When oxygen vacancy near the GeO2/Ge(110) interface (2.0 Å from interface 1 in a-GeO2, coordinated by 2 Ge) is calculated with TASK (remark: one site in one model; shallow levels aren't counted), the stable charge across the gap of Ge is 0.00 e.

When a V_O–2F complex near the Al2O3/Ge(001) interface (0.4 Å inside the amorphous Al2O3 layer from interface 1, the top (001) Ge face) is calculated with HISS (remark: one site in one model; shallow levels aren't counted), the stable charge across the gap of Ge is 0.00 e.